According to optB88-vdW//rev-vdW-DF2, the reaction Mo(CH3C(O)CC(CH3)O)(acac)2* → Mo(acac)2* + CH3C(O)CC(CH3)O* on Mo(110) (acac: acetylacetonate) (remark: this method puts whole depositions too far uphill) has a reaction energy relative to isolated adsorbed species, without coadsorbate interactions of -1.18 eV.
At the rev-vdW-DF2 level, scission of surface-bound CF₃C(O)₂CHC(CF₃)O into surface-bound CHC(CF₃)O and CF₃C(O)O on Ir(111) (remark: not checked against measurements) shows a reaction energy relative to isolated adsorbed species, without coadsorbate interactions of -0.90 eV.
At the RPBE//rev-vdW-DF2 level, the elementary step cyclo[CH(O)CH₂CH₂CHCHCH]* + O* -> cyclo[CH(O)CH₂CHCHCHCH]* + OH* on the Rh(111) surface (remark: not checked against measurements) shows a reaction energy relative to isolated adsorbed species, without coadsorbate interactions of 0.30 eV.
According to ωB97M-V//r²SCAN+rVV10, the reaction O-H* + HfCp2Cl2 → O-Hf(C5H5)Cl2* + CpH (HfCp2Cl2 = dichlorobis(cyclopentadienyl)hafnium) on amorphous Al2O3 with 7.2 OH per nm² (1.11 nm² cell) (remark: not checked against measurements; one patch of a glass that a learned potential made; the slab has a lower form) has a reaction energy to the adsorbed products, relative to the separated reactants of -1.35 eV, an overall reaction energy, separated reactants to separated products of -0.73 eV and a ΔE_des (gaseous product) of 0.62 eV.
At the r²SCAN+rVV10//rev-vdW-DF2 level, the reaction CoCp2* → Co(cyclo[CCHCHCHCH])(Cp)* + H* on Co(0001) (remark: this method puts whole depositions too far uphill; its magnetic state may differ from rev-vdW-DF2's) shows a reaction energy relative to isolated adsorbed species, without coadsorbate interactions of -1.80 eV.
According to r²SCAN on r²SCAN+rVV10 geometries, the reaction Si-C + NH3 → Si-NH2 + H-C of one molecule with one Si-C bond in organosilicate glass (SiCOH) with CH2 as a quarter of its bridges (modelled as Si32C16O48H32) (at one 1.88 Å bond picked for a low transition state, with the attacked Si bonded to 1 O and 3 C, and the leaving C to 2 H and 2 Si at angles of 103°, 112° and 120° to the bond) (remark: the same calculation in r2SCAN+rVV10 missed its lab check on reaction energies; the glass is a bond-switching model) has an energy of reaction from the separated gas molecule and glass, negative when energetically favored of -0.20 eV.
At the optB88-vdW//rev-vdW-DF2 level, the reaction CH3CH2CH2* → CH3CH2CH* + H* on Si-terminated TaSi2(10-12) (remark: not checked against measurements) shows a reaction energy relative to isolated adsorbed species, without coadsorbate interactions of 0.20 eV.
At the RPBE//rev-vdW-DF2 level, the reaction Ni(acac)2* → Ni(acac)* + acac* on Ni/Si-terminated NiSi(111) (acac: acetylacetonate) (remark: this method puts whole depositions too far uphill; an adsorbed state has a lower form, perhaps behind a barrier) shows a reaction energy relative to isolated adsorbed species, without coadsorbate interactions of -2.45 eV.
According to rev-vdW-DF2//r²SCAN+rVV10, the reaction [C2H3O2]* + Hf(OiPr)4 → OiPr* + [C2H3O2]Hf(OiPr)3 (Hf(OiPr)4 = tetraisopropoxohafnium) at a full inhibitor layer of acetic acid (bound by AcOH + OH* → C2H3O2* + H2O; 3.4 per nm²) on amorphous SiO2 with 4.1 OH per nm² (1.45 nm² cell) (remark: not checked against measurements; one patch of a glass that a learned potential made; the slab has a lower form) has a reaction energy to the adsorbed products, relative to the separated reactants of -1.36 eV and an overall reaction energy, separated reactants to separated products of -0.22 eV.
According to rev-vdW-DF2//r²SCAN+rVV10, the reaction Ru(tmm)(CO)3 → Ru(tmm)(CO)2* + CO (Ru(tmm)(CO)3 = tricarbonyl(trimethylenemethane)ruthenium) at a full inhibitor layer of acetic acid (bound by AcOH + OH* → C2H3O2* + H2O; 3.4 per nm²), less one molecule per cell, on amorphous WO₃ with an OH density of 4.1 nm⁻², as a model of native W oxide (A = 1.46 nm² per cell) (remark: not checked against measurements; one patch of a glass that a learned potential made; the separated products may be too high) has an overall reaction energy, separated reactants to separated products of 0.98 eV.
According to HSE06-D3(BJ)//r²SCAN+rVV10, the reaction [C3H6Cl2Si]H* + RuO4 → [C3H6Cl2Si]ORuO2(OH)* at a full inhibitor layer of trichloro(propyl)silane (bound by Si(nPr)Cl3 + H* → SiC3H7Cl2* + HCl; 2.6 per nm²) on amorphous Si₃N₄ with surface densities of 4.3 NH₂ and 4.3 NH per nm² (A = 1.16 nm² per cell) (remark: not checked against measurements; its edge-sharing tetrahedra may be unusually reactive; one patch of a glass that a learned potential made; the slab has a lower form) has a reaction energy to the adsorbed products, relative to the separated reactants of -1.64 eV.
According to r²SCAN+rVV10, the reaction MoCl5 → MoCl4* + Cl* at a full inhibitor layer of butanal (bound by butanal → C4H7O* + ½ H2; 5.6 per nm²) on bare TiN(100) (1.78 nm² cell) (remark: not checked against measurements; other bonds change too; the inhibitors move aside, over an unknown barrier) has a reaction energy to the adsorbed products, relative to the separated reactants of -1.16 eV.
According to rev-vdW-DF2, the decomposition of adsorbed C5H5 to adsorbed cyclo[CCHCHCHCH] and adsorbed H over Al/Ir-terminated IrAl(110) (remark: not checked against measurements) has a reaction energy relative to isolated adsorbed species, without coadsorbate interactions of 0.39 eV.
According to RPBE//r²SCAN+rVV10, the etch step *RuF + *F → RuF2(g) (the Ru is an adatom, and takes F from the terrace) on Ru(0001) with 1.0 F per nm² on its terrace (1.01 nm² cell) (remark: not checked against measurements; the open-shell product is less sure) has a reaction energy to the separated products of 3.31 eV and an energy to desorb the gaseous product of 2.97 eV.
According to optB88-vdW//rev-vdW-DF2, (CH₃)₃CNH(ads) → (CH₃)₃CN(ads) + H(ads) on the W(110) surface (remark: not checked against measurements) has a reaction energy relative to isolated adsorbed species, without coadsorbate interactions of -1.21 eV.
According to rev-vdW-DF2, C54-TiSi₂(111), Si-terminated: cyclo[CH(SiCl₃)CHCHCHCH]* → cyclo[CH(SiCl₂)CHCHCHCH]* + Cl* (remark: not checked against measurements) has a reaction energy relative to isolated adsorbed species, without coadsorbate interactions of -0.45 eV.
According to rev-vdW-DF2, Ta(NH₃)Br₅(ads) → Ta(NH₂)Br₅(ads) + H(ads) on ε-TaN(101̄1) (N termination) (remark: this method puts whole depositions too far uphill) has a reaction energy relative to isolated adsorbed species, without coadsorbate interactions of -1.27 eV.
At the optB88-vdW//rev-vdW-DF2 level, the elementary step RhF₆* + H* → RhF₅* + HF* on Al/Rh-terminated RhAl(110) (remark: this method puts whole depositions too far uphill) shows a reaction energy relative to isolated adsorbed species, without coadsorbate interactions of -2.33 eV.
According to ωB97M-V//r²SCAN+rVV10, the etch step (*Si)2(*SiF)GeF + F2(g) → (*Si)2GeF2 + *SiF2 (F2 breaking the Ge-Si dimer bond) on Si₀.₅Ge₀.₅(100) (2×1) reconstruction with one F on each atom of the dimers (one Ge at the site coordinated before the step to F at 1.74 Å and Si at 2.40, 2.41 and 2.46 Å, 1.22 nm² simulation cell) (remark: not checked against measurements; one random arrangement of the alloy) has a reaction energy from the separated reactants to the product of -7.79 eV.
According to r²SCAN on r²SCAN+rVV10 geometries, the reaction Sc-O + H2O → Sc-OH + H-O of one molecule with one Sc-O bond in Sc₂O₃ in the amorphous state (attack on the Sc of an ScO6 unit at one 2.02 Å bond chosen for a low saddle point, leaving O shared by 3 Sc at 98° and 123° to that bond) (remark: the same calculation in r2SCAN+rVV10 missed its lab check on reaction energies; a learned potential made the glass; other bonds change too; the search is unsure in glasses with a metal; the attacked bond doesn't fully break) has an energy of reaction from the separated gas molecule and glass, negative when energetically favored of -0.50 eV.
According to optB88-vdW//rev-vdW-DF2, the reaction NiCp2* + H* → Ni(Cp)* + CpH* on Si-terminated NiSi2(111) (remark: this method puts whole depositions too far uphill) has a reaction energy relative to isolated adsorbed species, without coadsorbate interactions of -2.19 eV.
At the RPBE//rev-vdW-DF2 level, dissociation of adsorbed AlH₃I into AlH₃* and I* on Al-terminated Al₃Ta(110) (remark: this method puts whole depositions too far uphill) shows a reaction energy relative to isolated adsorbed species, without coadsorbate interactions of -0.16 eV.
At the optB88-vdW//rev-vdW-DF2 level, the reaction Al(CH3CH(CH2)CH3)2* + ScCp2Cl* → Al(CH3CH(CH2)CH3)2Cl* + ScCp2* on Al/Sc-terminated Al3Sc(111) (remark: this method puts whole depositions too far uphill) shows a reaction energy relative to isolated adsorbed species, without coadsorbate interactions of 0.16 eV.
At the RPBE//rev-vdW-DF2 level, CH₂NH(a) → CH₂(a) + NH(a) at the Al-terminated Al₃Ti(110) surface (remark: not checked against measurements) shows a reaction energy relative to isolated adsorbed species, without coadsorbate interactions of -0.97 eV.
According to RPBE//rev-vdW-DF2, CCC* + C* formation from the star isomer of C4* on the Al-terminated (100) surface of RuAl (star-C4: three bare carbon atoms around a fourth) (remark: not checked against measurements) has a reaction energy relative to isolated adsorbed species, without coadsorbate interactions of -1.76 eV.
At the RPBE//rev-vdW-DF2 level, the surface reaction CH₂OH* → CHOH* + H* on the Ni-terminated δ-Ni₂Si(100) surface (axes b < a < c) (remark: not checked against measurements) shows a reaction energy relative to isolated adsorbed species, without coadsorbate interactions of 0.24 eV.
According to r²SCAN+rVV10, the reaction SiMe3Cl → SiMe3* + Cl* (SiMe3Cl = chlorotrimethylsilane) on clean Cu(111) surface (A = 0.88 nm² per cell) (remark: not checked against measurements) has a reaction energy to the adsorbed products, relative to the separated reactants of -1.01 eV.
At the r²SCAN on r²SCAN+rVV10 geometries level, the reaction Si-C + NH3 → Si-NH2 + H-C of one molecule with one Si-C bond in amorphous SiBCN with 8% H (modelled as Si28B24N54C8H10) (lowest found in a search over such bonds) (remark: the same calculation in r2SCAN+rVV10 missed its lab check on reaction energies; the glass is a bond-switching model; this glass's gap and easiest reactions may be those of defects; the attacked bond doesn't fully break) shows an energy of reaction from the separated gas molecule and glass, negative when energetically favored of -2.28 eV.
At the rev-vdW-DF2 on r²SCAN+rVV10 geometries level, the reaction Si-H + H2O → Si-OH + H2 of one molecule with one Si-H bond in amorphous hydrogenated silicon carbide (a-SiC:H) containing 42 at.% hydrogen (Si₄₀C₄₄H₆₀ model) (cleavage of one 1.49 Å bond chosen for a low-lying transition state, the Si under attack having one H neighbor at 1.49 Å and three C at 1.85, 1.93 and 1.97 Å, the leaving H bonded to 1 Si) (remark: the same calculation in r2SCAN+rVV10 missed its lab check on reaction energies; the glass is a bond-switching model) shows an E(reacted glass) + E(gas-phase by-product) − E(pristine glass) − E(gas-phase reactant) of -0.90 eV.
According to rev-vdW-DF2, the reaction Mo(CH3C(CH2)(CH3)N)* → Mo* + CH3C(CH2)(CH3)N* on Mo/Si-terminated tetragonal MoSi2(110) (remark: this method puts whole depositions too far uphill) has a reaction energy relative to isolated adsorbed species, without coadsorbate interactions of 0.15 eV.
At the RPBE//rev-vdW-DF2 level, the formation of MoONCl₃* and H* from MoO(NH)Cl₃* on the Mo/N-terminated β-Mo₂N(001) slab (remark: this method puts whole depositions too far uphill) shows a reaction energy relative to isolated adsorbed species, without coadsorbate interactions of 1.15 eV.
At the r²SCAN+rVV10 level, the reaction Si-H* + SiHCl3 → Si-Cl* + SiH2Cl2 on H-terminated Si(110) (one H per top-layer Si atom) (A = 1.25 nm² per cell) (remark: not checked against measurements) shows a reaction energy to the adsorbed products, relative to the separated reactants of -0.23 eV, an overall reaction energy, separated reactants to separated products of 0.04 eV and a ΔE_des (gaseous product) of 0.27 eV.